{"formula": "rhombohedral HfHg₂I₆", "sg": "No. 148", "xc": "vdW-DF3-opt2", "average volume per atom [A^3/atom]": 37}